{"compound": "Cs2Ag2CrTe4", "space_group": "C2/m", "method": "HSE", "theoretical band gap [eV]": 0.0}
{"compound": "CaAu5GaGe", "space_group": "Imm2", "method": "HSE", "theoretical band gap [eV]": 0.0}
{"compound": "Ca2AgAuAs2", "system": "(11-20) film, about 9 Å thick, with Cu for the outermost Ag", "method": "HSE", "theoretical band gap [eV]": 1.1}
{"compound": "Ga6As5Sb", "space_group": "Cm", "method": "HSE", "theoretical band gap [eV]": 0.8}
{"compound": "ordered Ge0.25Si0.75", "space_group": "Pmmn", "system": "(001)-oriented surface, 10.9 Å film, hydrogen-capped", "method": "GGA-PBEsol", "theoretical band gap [eV]": 1.1}
{"compound": "Zr3Ru2Si4", "space_group": "C2/m", "method": "r²SCAN", "theoretical band gap [eV]": 0.0}
{"compound": "Ca2ZnNSb", "space_group": "P21/m", "method": "HSEsol", "theoretical band gap [eV]": 0.8}
{"compound": "Nb2CuSi2", "space_group": "Immm", "method": "HSE", "theoretical band gap [eV]": 0.0}
{"compound": "silver(II) sulfate", "space_group": "I-4", "system": "(100)-oriented surface, 5.9 Å film", "method": "r²SCAN", "theoretical band gap [eV]": 0.0}
{"compound": "ordered Bi2Si0.5Ge0.5O5", "space_group": "Cm", "method": "WC", "theoretical band gap [eV]": 2.6}
{"compound": "NiAlP", "space_group": "F-43m", "system": "(110)-oriented surface, 11.5 Å film", "method": "HSE", "theoretical band gap [eV]": 0.0}
{"compound": "CoNiB", "space_group": "Fdd2", "method": "DFT-LDA", "theoretical band gap [eV]": 0.0}
{"compound": "AuIn4Sb", "space_group": "R-3m", "system": "(11-20)-oriented surface, 6.9 Å film", "method": "HSE", "theoretical band gap [eV]": 0.0}
{"compound": "Fr2Se", "system": "(110) film, about 15 Å thick, with Rb for the outermost Fr", "method": "HSE", "theoretical band gap [eV]": 2.0}
{"compound": "Au5Cu", "space_group": "P4/mmm", "method": "OFR2", "theoretical band gap [eV]": 0.0}
{"compound": "Hf3MnIr2", "space_group": "P4/mmm", "system": "(110)-oriented surface, 4.6 Å film", "method": "HSE", "theoretical band gap [eV]": 0.0}